ωB97X-D3(BJ) run on gaseous SiHI⁺, doublet, cation of: iodosilylene finished: energy of zero-point vibrations = 0.200 eV
PBEsol + Boltzmann transport with a constant relaxation time run on YCo2B2 (I4/mmm, No. 139), geometry optimized at the r²SCAN level (remark: the same calculation in r2SCAN missed its lab check on Hall coefficients for a constant mean free path) finished: low-field Hall coefficient R0 for H ∥ a at T = 295 K = 1.95 ×10⁻¹⁰ m³/C, ordinary Hall resistivity per unit field ρH/B at 295 K for weak B along c (negative for electron-like conduction) = 2.85 ×10⁻¹⁰ m³/C, ordinary Hall effect (OHE) coefficient averaged over orientations at 295 K (weak field, negative for electrons) = 2.25 ×10⁻¹⁰ m³/C
r2SCAN on HSE06 geometries run on wurtzite GaN, (Fe_Ga + Vac_N) complex, charge +1, spin 5/2, about Cs symmetry, nucleus: Ga with 4 N at 1.94 to 1.97 Å, 3.18 Å from the atom with the most spin, mean of 2 alike finished: ⁶⁹Ga nuclear quadrupole coupling eQV_zz/h = 7.47 MHz, spin-up minus spin-down electron count in the atom's Voronoi cell = 0.011 electrons
rev-vdW-DF2//r2SCAN+rVV10 run on Ru (0001), bare, reaction Si(nBu)(OH)3 → Si(nBu)(OH)2* + OH* (Si(nBu)(OH)3 = butyltrihydroxysilane), 1.01 nm² surface unit cell (remark: not checked against measurements) finished: adsorbed-product state energy with respect to the isolated reactants = -1.58 eV
rev-vdW-DF2 run on GaAs(100)-(2×2), ending in As dimers with one H each, band of the bend of AsH bonded to As and two Ga (the lower in wavenumber of 2 such; 4 modes per cell), 1.3 nm² supercell (remark: not checked against measurements) finished: IR intensity per cell with the field normal to the surface = 0.0 km/mol
r2SCAN-D4//ωB97X-D3(BJ) run on removal of one hydrogen atom from an isolated V(O)H2 molecule to leave V(O)H (remark: not checked against measurements) finished: ΔE_diss(0 K) = 2.58 eV
r2SCAN+rVV10 run on NiCp2 adsorbed on bare α-Al2O3(0001), molecular adsorption, coverage 0.73 nm⁻² (remark: partly dissociated, with a bond stretched by over 18%) finished: distortion energy of the surface on adsorption = 1.98 eV, E(adsorbate in adsorbed geometry) − E(relaxed free adsorbate) = 4.29 eV, interaction term of the adsorption energy, with adsorbate and surface in their deformed geometries = -8.43 eV, nonlocal correlation contribution to the adsorption energy (dispersion) = -0.71 eV
ωB97M(2)//PBE0-D3(BJ) run on gas-phase reaction Fe(PF3)5 → Fe(PF3)4 + PF3 (remark: this method missed its lab check; far from the other functionals) finished: bond dissociation enthalpy at 298 K = 305.6 kJ mol⁻¹
transition-state theory with Eckart tunneling on PW6B95-D3(BJ)//ωB97X-D3(BJ) run on gas-phase ligand exchange MoH2Cp2 + BCl3 → MoHCp2Cl + BHCl2 (remark: not checked against measurements) finished: base-10 logarithm of the limiting high-pressure rate constant k∞ in cm³ molecule⁻¹ s⁻¹ at 100 °C = -19.6, base-10 logarithm of the limiting high-pressure rate constant k∞ in cm³ molecule⁻¹ s⁻¹ at 200 °C = -18.7, base-10 logarithm of the limiting high-pressure rate constant k∞ in cm³ molecule⁻¹ s⁻¹ at 300 °C = -18.1, base-10 logarithm of the limiting high-pressure rate constant k∞ in cm³ molecule⁻¹ s⁻¹ at 400 °C = -17.7
ωB97M(2)//PBE0-D3(BJ) run on gas-phase reaction InH2(tBu) → InH + isobutane (remark: not checked against measurements) finished: heat of reaction at 298 K (ΔH, negative if exothermic) = -38.8 kJ mol⁻¹
rev-vdW-DF2//r2SCAN+rVV10 run on H-terminated Ge(110) (one H per surface Ge atom), etch step (*Ge)(*GeH)GeF2 + HF(g) + H2O(g) → (*Ge)GeF3 + *GeH2 + H2O(g) (HF breaking the Ge-Ge chain bond, with H2O as the proton's relay; once the site has reacted with 1 HF), 1.36 nm² supercell (remark: not checked against measurements) finished: simultaneous adsorption energy of both reactant molecules (below zero when bound) = -0.89 eV, relative energy of the separated products (separated reactants = 0) = 0.15 eV, relative energy of the adsorbed product state (separated reactants = 0) = -0.10 eV, desorption energy E_des of the volatile product = 0.25 eV
HSE06 hybrid DFT run on monoclinic HfO2 (P21/c), interstitial Mo, charge +1, spin 1/2, about C1 symmetry, nucleus: Mo with 6 O at 2.10 to 2.23 Å and 3 Hf at 2.58 to 2.70 Å, part of the defect and with the most spin (remark: not checked against measurements) finished: CQ(⁹⁵Mo) = 5.13 MHz, electric field gradient asymmetry parameter = 0.74
transition-state theory on CCSD(T)//PBE0-D3(BJ) run on gas-phase reaction TaHCl4 → TaCl3 + HCl (remark: not checked against measurements) finished: log10 of the first-order rate coefficient at the high-pressure limit, in s⁻¹, at 200 °C = -12.3, log10 of the first-order rate coefficient at the high-pressure limit, in s⁻¹, at 300 °C = -7.8, log10 of the first-order rate coefficient at the high-pressure limit, in s⁻¹, at 400 °C = -4.6
r2SCAN+rVV10//rev-vdW-DF2 run on reaction Rh(EtCp)(CO)2(g) + 2 N2O(g) → Rh(s) + cyclo[C(CHCH3)CHCHCHCH](g) + 2 CO2(g) + 1/2 H2(g) + 2 N2(g) (remark: this method missed its lab check, putting depositions too far uphill) finished: ZPE-uncorrected reaction energy (electronic energies only) = -4.49 eV, free energy of reaction, ΔGr, at 200 °C and a partial pressure of 1 bar for each gas = -6.32 eV, free energy of reaction, ΔGr, at 300 °C and a partial pressure of 1 bar for each gas = -6.65 eV, free energy of reaction, ΔGr, at 400 °C and a partial pressure of 1 bar for each gas = -6.99 eV
r2SCAN meta-GGA run on Ga2O3 with an amorphous structure, O atom (bonded to 3 Ga; 3.69 Å from the defect) at interstitial H (charge -1; as H on metal; nearest metals Ga at 1.7 Å, Ga at 1.8 Å, Ga at 2.6 Å, Ga at 3.2 Å and Ga at 3.4 Å) (remark: not checked against measurements; a learned potential made the glass; usually not the lowest form at this charge; without the cell's charged background, about 0.2 eV higher per unit of positive charge; with the core hole its sign may differ) finished: O 1s binding energy shift without final-state effects, relative to the O average in the defect-free film = -0.14 eV, O 1s BE shift (initial state only, same atom, defective minus pristine) = -0.34 eV
CCSD(T)//ωB97X-D3(BJ) run on addition channel of the gas-phase WOCl4 + BH3 reaction leading to WH(BH2O)Cl4 (remark: not checked against measurements; its basis overbinds saddles with such heavy atoms, so the barrier is probably too low) finished: 298 K enthalpy of the transition structure for elementary step 2 of 2 on the singlet PES relative to infinitely separated reactants = -4.7 kJ mol⁻¹
ωB97X-D3(BJ) run on gaseous SnCl(OH)⁺, doublet, cation of: chloro(hydroxo)tin finished: Sn-Cl internuclear distance = 2.251 Å, Sn-O internuclear distance = 1.918 Å, Cl-Sn-O bond angle = 113 degrees
r2SCAN+rVV10 run on bare TiN(111), ending in Ti, removal of one surface atom as Ti(g), surface unit cell of 0.93 nm² (remark: not checked against measurements; an upper bound) finished: removal energy of the most easily removed site found, with surface species providing any ligands = 6.80 eV
DFT (PBEsol) run on rock-salt MgO with 1 Be for Mg in 16 formula units, (001) film clamped to the lattice of NbN, space group Cm, pseudocubic axes a ≤ b, single domain at 0 K and fixed strain (remark: not checked against measurements; r2SCAN+rVV10 misses the rise in permittivity seen in real (Be,Mg)O films) finished: out-of-plane dielectric constant between fields of ±1 MV/cm = 8.07, induced out-of-plane polarisation at a field of 1 MV/cm, in the stiffer sense = 0.62 μC cm⁻², out-of-plane Wst at 1 MV/cm (stiffer field polarity) = 0.31 J/cm³
r2SCAN+rVV10 run on monoclinic (P21/c) ZrO2 with Fe on 12.5% of the cation sites and compensating vacancies on 3.12% of the O sites, stress-free, one quasi-random Zr28Fe4O62 cell (remark: not checked against measurements) finished: computed energy band gap (counting any defect levels) = 1.87 eV
r2SCAN ΔSCF on r2SCAN+rVV10 geometries run on Si(100)-(2×1), with one F on each dimer atom, surface Si atom (bonded to 3 Si, and to C of the adsorbate; 1.4 Å below the adsorbate-free surface's top heavy atom) beside reacted AlMe2Cl (split into CH3AlClF (with F from the slab, on F) and CH3 (on Si)), coverage 0.85 per nm² (remark: its lab check passed, but had no case like this; other products may be lower) finished: Si 2p3/2 XPS peak position on a binding-energy scale zeroed at the adsorbate-free surface's vacuum level and calibrated with one measured line = 105.68 eV, Si 2p3/2 core-level shift with respect to the substrate line = 0.14 eV, ΔBE_initial(Si 2p3/2) vs. substrate peak = -0.14 eV, final-state term of ΔEB(Si 2p3/2) relative to the substrate peak = 0.28 eV
r2SCAN-D4/SMD//B3LYP-D4 with no outer waters run on aqueous conversion of [Cu(C7H5O2)(H2O)5]⁺ (octahedral, doublet, ligand bound by 1 carboxyl O) to [Cu(C7H5O2)(H2O)4]⁺ (square pyramidal, doublet, ligand bound by 1 carboxyl O), balanced by liquid water; ligand, in any protonation state: benzoate (remark: not checked against measurements) finished: standard Gibbs energy change at 25 °C = 1.3 kJ mol⁻¹
r2SCAN meta-GGA run on added copper atom in amorphous SiO2 of normal density made by bond switching, charge state +1, averaged over the lowest-energy site in each cell (remark: this method missed its lab check; the glass is a bond-switching model) finished: dNN of Cu = 1.92 Å
r2SCAN-D4//rev-vdW-DF2 run on solid Ag(C10H10F7O2)(PEt3) (C10H10F7O2 has SMILES CC(C)(C)C(=O)C=C([O-])C(F)(F)C(F)(F)C(F)(F)F), molecular crystal, space group Pbcn, 8 formula units per primitive cell (remark: the same calculation in rev-vdW-DF2 missed its lab check on differences between like compounds) finished: energy of sublimation in the static-lattice approximation = 135.7 kJ mol⁻¹, ΔH_sub(298 K) = 132.1 kJ mol⁻¹, D4 dispersion contribution to the static sublimation energy = 78.7 kJ mol⁻¹